First-principles data

According to HSE06, BiSc2O2 [I4/mmm] has a calculated band gap of 0.0 eV.
At the r²SCAN+SOC level, a Pb-on-Bi substitution (PbBi) in Bi2PdZr6 [P31m] (1 in 6) shows a density of states within about 0.4 eV of the Fermi level of 0.732 states/eV per atom.
According to PBEsol, V3HfTa4C6 [P1] has a density of states within about 0.4 eV of the Fermi level of 0.452 states/eV per atom and an energy of mixing from Ta2V2C3 and Ta2Hf2C3 in the C2/m structure of 39.08 meV/atom.
At the EV93 level, BeLiAs(11-20) surface [P63mc] (5.8 Å film) shows an ionization potential of 4.1 eV.
According to MS-PBEl, Mo5V3N8 [P2/m] has a density of states within about 0.4 eV of the Fermi level of 0.361 states/eV per atom.
According to PET-OMat-S (machine-learned potential), La2CoAg [P21/m] (remark: doubtful: it relaxed to a cell whose proportions differ from the given one's by over 8%; without LO-TO splitting) has a top optical phonon of 139 cm⁻¹.
At the r²SCAN+rVV10 level, ordered Cd0.6Zn0.4Te(010) surface [Cm] (4.5 Å film) shows an ionization potential of 5.6 eV.
According to LDA, a sheet of Sn2TaZrSe8 [P2/m] (2 layers) (remark: doubtful: the cells may differ in a second way, such as a distortion that only some of them made, so their differences needn't come from the stated change) has a work function of 5.8 eV.
At the mBEEF level, a neutral Ti-on-Ta antisite defect (TiTa) in NbTaTi2C3 [R3m] (28-atom cell, from the pure elements) (remark: doubtful: it includes the strain energy of another functional's geometry) shows a defect formation energy of -0.6 eV.
According to PET-OMat-S (machine-learned potential), Al4Pd5Ta [P4/mmm] has a volume of 15 Å³ per atom.
At the r2SCAN level, a neutral Mg-on-vanadium antisite defect (Mg_V) (site 4 of 4) in V4MgO8 [Pm] (26-atom cell, from the pure elements) shows a defect formation energy of -0.5 eV.
According to r2SCAN, Sn2Ge7Si3 [Cm] has a lattice constant a of 15.14 Å, a lattice constant b of 4.056 Å and a lattice constant c of 9.717 Å.